{"formula": "O2* → 2 O* on EtCp/Ru(0001) at 1.9 EtCp nm⁻²", "case": "1.59 nm² cell", "xc": "harmonic transition-state theory on r2SCAN+rVV10//rev-vdW-DF2", "remark": "the same calculation in rev-vdW-DF2 missed its lab check on clean surfaces' barriers; an adsorbed state may be short-lived; no saddle, as the path falls straight to the products", "base-10 logarithm of the forward reaction rate constant in s⁻¹ at 200 °C": 13.0, "base-10 logarithm of the forward reaction rate constant in s⁻¹ at 300 °C": 13.1, "base-10 logarithm of the forward reaction rate constant in s⁻¹ at 400 °C": 13.1}
{"formula": "breakdown of CH2NC already adsorbed on copper (111) into CH2* and CN*", "xc": "harmonic transition-state theory on r2SCAN+rVV10//rev-vdW-DF2", "remark": "the same calculation in rev-vdW-DF2 missed its lab check on barriers", "base-10 logarithm of the forward reaction rate constant in s⁻¹ at 200 °C": 3.4, "base-10 logarithm of the forward reaction rate constant in s⁻¹ at 300 °C": 5.0, "base-10 logarithm of the forward reaction rate constant in s⁻¹ at 400 °C": 6.2, "log₁₀(k_−1/s⁻¹), reverse step, per site with θ = 1 for each reacting adsorbate, T = 300 °C": 3.7}
{"formula": "bond scission in adsorbed TiCl4 yielding TiCl3* + Cl* on the Si/Ti-terminated (131) plane of the C54 polymorph of TiSi2 (Miller indices for a < b < c)", "xc": "harmonic transition-state theory on RPBE//rev-vdW-DF2", "remark": "the saddle has no imaginary mode on a rigid slab; it probably has a faster way to split", "base-10 logarithm of the forward reaction rate constant in s⁻¹ at 200 °C": 13.0, "base-10 logarithm of the forward reaction rate constant in s⁻¹ at 300 °C": 13.1, "base-10 logarithm of the forward reaction rate constant in s⁻¹ at 400 °C": 13.1, "log₁₀(k_−1/s⁻¹), reverse step, per site with θ = 1 for each reacting adsorbate, T = 300 °C": -0.6, "log10 of the reactive uptake coefficient per gas-surface collision at T = 300 °C": 0.0}
{"formula": "PH2(ads) → PH(ads) + H(ads) on the Rh(111) surface", "xc": "harmonic transition-state theory on RPBE//rev-vdW-DF2", "remark": "the saddle is mainly another motion than the bond's breaking", "base-10 logarithm of the forward reaction rate constant in s⁻¹ at 200 °C": 11.7, "base-10 logarithm of the forward reaction rate constant in s⁻¹ at 300 °C": 11.9, "base-10 logarithm of the forward reaction rate constant in s⁻¹ at 400 °C": 12.0, "log₁₀(k_−1/s⁻¹), reverse step, per site with θ = 1 for each reacting adsorbate, T = 300 °C": 6.7}
{"formula": "reaction MoH(Cp)* → MoH* + (Cp)* on Si-terminated Mo3Si(110)", "xc": "harmonic transition-state theory on rev-vdW-DF2", "remark": "this method missed its lab check on barriers", "base-10 logarithm of the forward reaction rate constant in s⁻¹ at 200 °C": -11.2, "base-10 logarithm of the forward reaction rate constant in s⁻¹ at 300 °C": -6.9, "base-10 logarithm of the forward reaction rate constant in s⁻¹ at 400 °C": -3.9, "log₁₀(k_−1/s⁻¹), reverse step, per site with θ = 1 for each reacting adsorbate, T = 300 °C": 9.7}
{"formula": "CH3C(ads) → CH2C(ads) + H(ads) on the Ir(111) surface", "xc": "harmonic transition-state theory on optB88-vdW//rev-vdW-DF2", "remark": "the same calculation in rev-vdW-DF2 missed its lab check on barriers", "base-10 logarithm of the forward reaction rate constant in s⁻¹ at 200 °C": 3.0, "base-10 logarithm of the forward reaction rate constant in s⁻¹ at 300 °C": 4.7, "base-10 logarithm of the forward reaction rate constant in s⁻¹ at 400 °C": 5.9, "log₁₀(k_−1/s⁻¹), reverse step, per site with θ = 1 for each reacting adsorbate, T = 300 °C": 6.4}
{"formula": "Al(CH3)3Br_ads + MoO2Br_ads → Al(CH3)2Br_ads + MoO2(CH3)Br_ads over Mo(110)", "xc": "harmonic transition-state theory on RPBE//rev-vdW-DF2", "remark": "an adsorbate has partly split; a pose with a barely broken bond is lower; the path may rise further; only an estimate, as no saddle converged; a reactant or product has no intact minimum; further bonds break past the saddle", "log10(kf/s⁻¹) at 200 °C, per site at unit coverages": 2.2, "log10(kf/s⁻¹) at 300 °C, per site at unit coverages": 3.9, "log10(kf/s⁻¹) at 400 °C, per site at unit coverages": 5.1}
{"formula": "dissociation of adsorbed Al(CH3)3 into adsorbed Al(CH3)2 and CH3 on Al-terminated θ-CuAl2(001) with 4.1 preadsorbed CH3 per nm²", "case": "1.46 nm² cell", "xc": "harmonic transition-state theory on r2SCAN+rVV10//rev-vdW-DF2", "remark": "the same calculation in rev-vdW-DF2 missed its lab check on clean surfaces' barriers; the surface itself rearranges; the saddle has no imaginary mode on a rigid slab; may be too fast, as any rise to the separated fragments isn't counted", "base-10 logarithm of the forward reaction rate constant in s⁻¹ at 200 °C": 10.5, "base-10 logarithm of the forward reaction rate constant in s⁻¹ at 300 °C": 10.7, "base-10 logarithm of the forward reaction rate constant in s⁻¹ at 400 °C": 10.8}
{"formula": "the reaction CH3CH2CH3* → CH3CH2CH2* + H* on Hf/N-terminated HfN(100)", "xc": "harmonic transition-state theory on optB88-vdW//rev-vdW-DF2", "remark": "the same calculation in rev-vdW-DF2 missed its lab check on barriers; the program warned about an electronic state", "base-10 logarithm of the forward reaction rate constant in s⁻¹ at 200 °C": 0.2, "base-10 logarithm of the forward reaction rate constant in s⁻¹ at 300 °C": 2.2, "base-10 logarithm of the forward reaction rate constant in s⁻¹ at 400 °C": 3.7, "log₁₀(k_−1/s⁻¹), reverse step, per site with θ = 1 for each reacting adsorbate, T = 300 °C": -0.9, "log10 of the reactive uptake coefficient per gas-surface collision at T = 300 °C": -9.4}
{"formula": "the reaction Mo(NH2)F* → Mo(HF)(NH)* on Mo/N-terminated β-Mo2N(001)", "xc": "harmonic transition-state theory on r2SCAN+rVV10//rev-vdW-DF2", "remark": "the same calculation in rev-vdW-DF2 missed its lab check on barriers", "base-10 logarithm of the forward reaction rate constant in s⁻¹ at 200 °C": -11.9, "base-10 logarithm of the forward reaction rate constant in s⁻¹ at 300 °C": -7.2, "base-10 logarithm of the forward reaction rate constant in s⁻¹ at 400 °C": -3.9, "log₁₀ of the backward rate constant kb (s⁻¹) at 300 °C": 9.8}
{"formula": "the reaction SiF4* → SiF3* + F* on Si-terminated tetragonal MoSi2(112) precovered with 7.3 Si per nm²", "case": "1.24 nm² cell", "xc": "harmonic transition-state theory on optB88-vdW//rev-vdW-DF2", "remark": "the same calculation in rev-vdW-DF2 missed its lab check on clean surfaces' barriers; the search may have missed a lower arrangement of the layer", "base-10 logarithm of the forward reaction rate constant in s⁻¹ at 200 °C": 5.3, "base-10 logarithm of the forward reaction rate constant in s⁻¹ at 300 °C": 6.4, "base-10 logarithm of the forward reaction rate constant in s⁻¹ at 400 °C": 7.1, "log10 of the reactive uptake coefficient per gas-surface collision at T = 300 °C": -5.7}
{"formula": "dissociation of adsorbed HF into adsorbed F and H on Ni/Si-terminated NiSi(111)", "xc": "harmonic transition-state theory on optB88-vdW//rev-vdW-DF2", "remark": "the same calculation in rev-vdW-DF2 missed its lab check on barriers", "base-10 logarithm of the forward reaction rate constant in s⁻¹ at 200 °C": 9.6, "base-10 logarithm of the forward reaction rate constant in s⁻¹ at 300 °C": 9.9, "base-10 logarithm of the forward reaction rate constant in s⁻¹ at 400 °C": 10.1, "log₁₀(k_−1/s⁻¹), reverse step, per site with θ = 1 for each reacting adsorbate, T = 300 °C": -8.1, "log10 of the reactive uptake coefficient per gas-surface collision at T = 300 °C": -1.9}